First-principles data

GaN (wurtzite), Ca content 12.5% and Sn content 12.5% of cation sites, stress-free, one quasi-random Ga36Ca6Sn6N48 cell, single domain
functional: r²SCAN
remark: not checked against measurements
piezoelectric modulus e33: 1.01 C m⁻²
piezoelectric modulus e31: -0.44 C m⁻²
piezoelectric modulus e15: -0.30 C m⁻²
effective thin-film piezoelectric coefficient e31,f: -0.79 C m⁻²

AlN (wurtzite), Ca content 8.33% and Ta content 4.17% of cation sites, stress-free, one quasi-random Al42Ca4Ta2N48 cell, single domain
functional: PBEsol
remark: not checked against measurements
piezoelectric modulus e33: 1.77 C m⁻²
piezoelectric modulus e31: -0.62 C m⁻²
piezoelectric modulus e15: -0.35 C m⁻²
effective thin-film piezoelectric coefficient e31,f: -1.36 C m⁻²